Computed values

| crystal | case | method | bond distance of the new P-Ge bond in the product state [Å] | bond distance of the new H-Ge bond in the product state [Å] |
|---|---|---|---|---|
| H-covered Si(110) surface, apart from the reacting sites | reaction PH3(g) → PH2* + H* (dissociative adsorption) at two bonded surface atoms (bare Ge and bare Ge), 1.25 nm² cell | r2SCAN+rVV10 | 2.35 | 1.54 |